Simulation summary

| Formula | Space group | Case | Functional | Remark | Result |
|---|---|---|---|---|---|
| Au2 Mg1 Y1 Zn2 | P$\bar{3}$m1 | - | PBEsol | - | electronic density of states near the Fermi level (within about 0.2 eV) 0.452 states/eV per atom; modulus of rigidity (Hill average) 34.98 GPa; modulus of elasticity (Hill average) 93.35 GPa; elastic modulus C$_{11}$ 177.9 GPa; elastic modulus C$_{12}$ 95.41 GPa; elastic modulus C$_{13}$ 56.91 GPa |
| La2 Ni2 Zn1 | Immm | - | BLYP | - | electronic density of states near the Fermi level (within about 0.2 eV) 0.848 states/eV per atom |
| As1 Sc1 Se3 | P2$_1$/m | - | PET-OMAD-S+D3(BJ) (machine-learned potential) | - | modulus of rigidity (Hill average) 24.03 GPa; modulus of elasticity (Hill average) 60.84 GPa; ν$_H$ 0.266; isotropic aggregate V$_P$ 3.763 km s⁻¹; v$_t$ (polycrystal) 2.124 km s⁻¹; Debye temperature derived from elastic moduli 250.1 K |
| Mo3 Nb2 | R$\bar{3}$m | - | PET-OMat-S (machine-learned potential) | - | volume 16.7 Å^3/atom |
| Al1 Cu1 Ru2 | P4mm | fixed Ag$_2$CuAl cell | MS-B86bl | - | electronic density of states near the Fermi level (within about 0.2 eV) 0.437 states/eV per atom; mean carrier speed at the Fermi energy 2.157 10⁵ m/s |
| ordered Mg$_{0.25}$Zn$_{0.75}$Se | P3m1 | - | GW (G₀W₀@r2SCAN) | - | computed minimum direct band gap 2.863 eV |
| Hf1 Hg3 Ti2 | P4/mmm | - | HSE06 | - | electronic density of states near the Fermi level (within about 0.2 eV) 0.257 states/eV per atom |
| Fe1 Sb1 V1 | P6$_3$/mmc | uniaxial [1$\bar{1}$00] strain of +3%, laterally clamped | HISS | - | computed electronic band gap 0.00 eV |
| WTaAl2 | Cmmm | - | HSE06 | - | formation energy -0.07 eV per atom |
| Ag1 Ni1 V6 | Pm$\bar{3}$ | - | PBEsol | - | electronic density of states near the Fermi level (within about 0.2 eV) 1.517 states/eV per atom; modulus of rigidity (Hill average) 83.99 GPa; modulus of elasticity (Hill average) 221.2 GPa; elastic modulus C$_{11}$ 358.2 GPa; elastic modulus C$_{12}$ 122.7 GPa; elastic modulus C$_{44}$ 66.79 GPa |
| Ag2 Pd1 Pt5 | Immm | uniaxial [001] strain of +1.6%, laterally clamped | HISS | - | electronic density of states near the Fermi level (within about 0.2 eV) 0.595 states/eV per atom; ΔE vs. the undeformed cell 3.104 meV/atom; σ (uniaxial, tension positive) 4.041 GPa |
| ordered Ru$_2$Ge$_{0.5}$Si$_{0.5}$ | P4/mmm | - | r2SCAN | - | electronic density of states near the Fermi level (within about 0.2 eV) 1.207 states/eV per atom; isotropically averaged Drude plasma energy 6.921 eV; ab-plane unscreened plasma frequency 7.116 eV; Drude ħω_p (c-axis component) 6.513 eV; orientation-averaged ρλ product 5.394 10⁻¹⁶ Ω m²; ab-plane ρ × λ 5.182 10⁻¹⁶ Ω m² |
| SrCaZnTe3 | Cmcm | - | r2SCAN+D3(BJ) | - | computed electronic band gap 1.92 eV |
| AgAl5 | C2/m | - | MACE-MPA-0 (machine-learned potential) | - | formation energy 0.02 eV per atom |
| Hg1 Li2 S2 Se2 Si1 | Fmm2 | - | HSE06 | - | formation energy -0.89 eV per atom |
| Au1 Ba2 | C2/m | - | r2SCAN | - | electronic density of states near the Fermi level (within about 0.4 eV) 0.897 states/eV per atom; highest zone-center phonon frequency of the computed cell 98.47 cm⁻¹ |
| In1 Rh2 Ti1 | P4/mmm | - | LDA | - | formation energy -0.68 eV per atom |
| Cu4 Mg1 Tl1 | F$\bar{4}$3m | - | r2SCAN | - | electronic density of states near the Fermi level (within about 0.2 eV) 0.425 states/eV per atom |
| Cs2BaSn2Te4 | C2/m | - | PBEsol | - | CBM effective mass 0.24 m0 |
| Ba3In2O6 | I4/mmm | +1% uniaxial strain along [110] | PBEsol | without LO-TO splitting | highest Γ-point phonon frequency 564 cm⁻¹ |
| Cr2Mn3Al | P4/mmm | -1.5% biaxial strain in the (001) plane | HSEsol | - | computed electronic band gap 0.00 eV |
| As1 Ni5 Zr1 | P4/mmm | fixed ZrPd$_5$As cell | PBEsol | - | electronic density of states near the Fermi level (within about 0.2 eV) 0.586 states/eV per atom |
| NbMo3Al4 | Pm | - | PBEsol | - | volume 15.3 Å^3/atom |
| Ag1 As1 Cl6 Fr2 | Fm$\bar{3}$m | - | PBEsol+SOC | - | formation energy -1.23 eV per atom |